Crystal	Symmetry	System	Functional	Remark	Surface formation energy [J/m2]	experiment
(103)-oriented BaBe2N2 surface	I4/mcm	-	DFT-r2SCAN	-	0.96	-
(01-1)-oriented Ca4ZrN4 surface	P-1	-	DFT-r2SCAN	-	1.05	-
Hf2CuSi4	Cmcm	(061) surface	DFT-r2SCAN	-	1.69	-
(10-2)-oriented Ca2Ga2GeO7 surface	P21	-	r2SCAN+rVV10	-	1.14	-
Ca2Sb2O7	Imma	(013) surface	DFT-r2SCAN	may be polar	1.73	-
mullite-type PbAlO(BO3)	-	(101) face	DFT-r2SCAN	-	0.78	-
Sc3GeN2	P63/mmc	(10-11) surface	DFT-r2SCAN	-	1.62	-
Sr2SiS4	P21/m	(11-2) surface	DFT-r2SCAN	-	0.44	-
Al (aluminium)	-	(311) face	r2SCAN+rVV10	-	1.28	Al (fcc, Fm-3m): mean surface energy = 1.14 J/m²
(121)-oriented HfCd7Sb16 surface	I222	-	r2SCAN+rVV10	-	0.46	-
LiPd3Si2	Imm2	(010) surface	DFT-r2SCAN	-	1.24	-
(11-26)-oriented LiMgF3 surface	R3c	-	DFT-r2SCAN	-	0.89	-
(20-3)-oriented SbAs3Te6 surface	P21/m	-	r2SCAN+rVV10	-	0.23	-
(100)-oriented TaPd8 surface	I4/mmm	-	DFT-r2SCAN	-	1.94	-
(110)-oriented Ba5(BO3)3Cl surface	C2221	-	DFT-r2SCAN	-	0.72	-
(101)-oriented chalcopyrite-type LiPN2 surface	-	-	DFT-r2SCAN	may be polar	2.41	-
(130)-oriented Hf3CBi surface	Cmcm	-	DFT-r2SCAN	-	1.22	-
(001)-oriented SrAs2S4 surface	P1	-	DFT-r2SCAN	may be polar	0.20	-
(5-1-43)-oriented Nb8Rh surface	R-3	-	DFT-r2SCAN	-	2.59	-
(310)-oriented Mg2FeIr5B2 surface	P4/mbm	-	DFT-r2SCAN	-	2.37	-
double perovskite Cs2BiCuCl6	Fm-3m	(211) surface	r2SCAN+rVV10	-	0.33	-
(110)-oriented Zn2TeSe surface	I-42d	-	r2SCAN+rVV10	-	0.48	-
LaNi4B	P6/mmm	(11-22) surface, no spin	DFT-r2SCAN	-	1.71	-
(21-31)-oriented ZrTi2 surface	P6/mmm	-	r2SCAN+rVV10	-	2.32	-